First-principles data

[LAK on r²SCAN geometries] amorphous InGaZnO4 with a low mass density of 4.75 g cm⁻³, O atom (neighbours Zn at 1.82 Å (which has 3 O), In at 2.10 Å (5 O), In at 2.23 Å (5 O); 3.91 Å from the defect) at an O vacancy (charge 0; the missing O was bonded to 3 In and 1 Ga; nearest metals In at 2.0 Å, Ga at 2.0 Å, In at 2.2 Å, In at 2.5 Å and Zn at 3.5 Å) (remark: such values missed their lab check; a learned potential made the glass): ¹⁷O C_Q = 3.77 MHz, EFG tensor asymmetry = 0.61